{"formula": "gallium antimonide (GaSb)", "sg": "F-43m", "case": "sheared along [11-2] on the (111) plane with hydrostatic pressure held at 8 GPa, remaining stresses relaxed, stress and strain referenced to the hydrostatically compressed crystal", "xc": "r2SCAN", "distance between the Ga-Sb neighbours that the load stretches most (at 0% shear strain) [Å]": 2.557, "distance between the Ga-Sb neighbours that the load stretches most (at 1.4% shear strain) [Å]": 2.559, "distance between the Ga-Sb neighbours that the load stretches most (at 3.5% shear strain) [Å]": 2.562, "distance between the Ga-Sb neighbours that the load stretches most (at 7% shear strain) [Å]": 2.567, "distance between the Ga-Sb neighbours that the load stretches most (at 10.5% shear strain) [Å]": 2.572, "distance between the Ga-Sb neighbours that the load stretches most (at 14% shear strain) [Å]": 2.577}